Crystal  Symmetry  Theory  Energy of formation [eV/atom]
FeNb$_2$  No. 139  MACE-MPA-0 (machine-learned potential)  -0.01
ReGaSi  P4/nmm  RPA@r2SCAN  -0.32